Computed values

Al-doped tetragonal (P42/nmc) ZrO2 with Al on 12.5% of cation sites and compensating vacancies on 3.12% of O sites, fully relaxed Zr28Al4O62 supercell, one special quasi-random structure
functional: r²SCAN+rVV10
remark: not checked against measurements; the tetragonal cell is distorted, and is tetragonal only on average
Hill average of the bulk modulus, KH: 205 GPa
Hill-averaged shear modulus: 84 GPa

polar orthorhombic (space group No. 29) Hf0.5Zr0.5O2 co-substituted with Al (12.5% of cation sites) and Ti (6.25% of cation sites) plus compensating O-site vacancies (3.12% of O sites), fully relaxed Hf13Zr13Al4Ti2O62 supercell, one special quasi-random structure
functional: LDA
remark: not checked against measurements; a more distorted form of the stress-free polar phase is lower; uncertain, as one strain is very soft
Hill average of the bulk modulus, KH: 147 GPa
Hill-averaged shear modulus: 75 GPa

polar Pca2₁ ZrO2 with cation-site fractions of 6.25% La and 6.25% Ta, fully relaxed Zr28La2Ta2O64 supercell, one special quasi-random structure
functional: r²SCAN+rVV10
remark: not checked against measurements
Hill average of the bulk modulus, KH: 200 GPa
Hill-averaged shear modulus: 101 GPa

orthorhombic HfO2 (Pca21, No. 29) with 6.25% of its cations replaced by Al, one (001) cation plane being filled before the adjacent one is started, and 1.56% of its O sites left vacant to balance the charge, Hf30Al2O63 supercell, zero stress
functional: HSE06
remark: not checked against measurements
Hill average of the bulk modulus, KH: 191 GPa
Hill-averaged shear modulus: 101 GPa

polar Pca2₁ Hf0.5Zr0.5O2 containing Co on 3.12% of cation sites together with compensating O-site vacancies on 1.56% of O sites, fully relaxed Zr16Hf15CoO63 supercell, one special quasi-random structure
functional: HSE06
remark: not checked against measurements
Hill average of the bulk modulus, KH: 205 GPa
Hill-averaged shear modulus: 106 GPa

polar Pca2₁ HfO2 with cation-site fractions of 12.5% Lu and 12.5% Nb, fully relaxed Hf24Lu4Nb4O64 supercell, one special quasi-random structure
functional: r²SCAN+rVV10
remark: not checked against measurements
Hill average of the bulk modulus, KH: 211 GPa
Hill-averaged shear modulus: 113 GPa

polar orthorhombic (space group No. 29) ZrO2 with Ge on 3.12% of cation sites and uncompensated V_O on 1.56% of the O sublattice, fully relaxed Zr31GeO63 supercell, one special quasi-random structure
functional: r²SCAN+rVV10
remark: not checked against measurements
Hill average of the bulk modulus, KH: 194 GPa
Hill-averaged shear modulus: 102 GPa

polar Pca2₁ Hf0.5Zr0.5O2 containing Ca on 9.38% of cation sites together with compensating O-site vacancies on 4.69% of O sites, fully relaxed Zr15Hf14Ca3O61 supercell, one special quasi-random structure
functional: r²SCAN+rVV10
remark: not checked against measurements; a more distorted form of the stress-free polar phase is lower; uncertain, as one strain is very soft
Hill average of the bulk modulus, KH: 199 GPa
Hill-averaged shear modulus: 73 GPa

polar Pca2₁ Hf0.5Zr0.5O2 containing Zn on 3.12% of cation sites together with compensating O-site vacancies on 1.56% of O sites, fully relaxed Zr16Hf15ZnO63 supercell, one special quasi-random structure
functional: HSE06
remark: not checked against measurements
Hill average of the bulk modulus, KH: 205 GPa
Hill-averaged shear modulus: 105 GPa

polar orthorhombic (Pca21) Hf0.5Zr0.5O2 with Ca on 3.12% of the cation sites and compensating vacancies on 1.56% of the O sites, stress-free, one quasi-random Zr16Hf15CaO63 cell
functional: PBEsol
remark: not checked against measurements
Hill average of the bulk modulus, KH: 209 GPa
Hill-averaged shear modulus: 101 GPa

polar Pca2₁ ZrO2 with cation-site fractions of 12.5% Lu and 12.5% Nb, fully relaxed Zr24Lu4Nb4O64 supercell, one special quasi-random structure
functional: r²SCAN
remark: not checked against measurements
Hill average of the bulk modulus, KH: 180 GPa
Hill-averaged shear modulus: 99 GPa

monoclinic P21/c ZrO2 with 3.12% cation-site Ca doping and 1.56% of O sites vacant for charge compensation, fully relaxed Zr31CaO63 supercell, one special quasi-random structure
functional: r²SCAN+rVV10
remark: not checked against measurements
Hill average of the bulk modulus, KH: 174 GPa
Hill-averaged shear modulus: 88 GPa

polar orthorhombic (Pca21) HfO2 with Ce on 12.5% of the cation sites, stress-free, one quasi-random Hf28Ce4O64 cell
functional: HSE06
remark: not checked against measurements
Hill average of the bulk modulus, KH: 213 GPa
Hill-averaged shear modulus: 107 GPa

monoclinic P21/c HfO2 with 12.5% cation-site Y doping and 3.12% of O sites vacant for charge compensation, fully relaxed Hf28Y4O62 supercell, one special quasi-random structure
functional: r²SCAN+rVV10
remark: not checked against measurements
Hill average of the bulk modulus, KH: 192 GPa
Hill-averaged shear modulus: 93 GPa

polar Pca2₁ HfO2 containing Nd on 6.25% of cation sites together with compensating O-site vacancies on 1.56% of O sites, fully relaxed Hf30Nd2O63 supercell, one special quasi-random structure
functional: LDA
remark: not checked against measurements
Hill average of the bulk modulus, KH: 223 GPa
Hill-averaged shear modulus: 108 GPa

polar Pca2₁ ZrO2 with cation-site fractions of 12.5% Ga and 12.5% Ta, fully relaxed Zr24Ga4Ta4O64 supercell, one special quasi-random structure
functional: r²SCAN+rVV10
remark: not checked against measurements
Hill average of the bulk modulus, KH: 108 GPa
Hill-averaged shear modulus: 82 GPa